Simulation summary

Q: What does r2SCAN+rVV10 give for the etch step (*Si)CF3 → *SiF + CF2(g) (CF2 leaving; once the site has reacted with 2 F2; C in place of the reacting Si atom) on Si(100)(2×1) with two F atoms per dimer (one on each Si) (simulation box with 1.18 nm² in-plane area) (remark: may include the relief of strain in an etched pit; other bonds change too)?
A: The zero-point correction to the reaction energy (to the separated products) is -0.12 eV.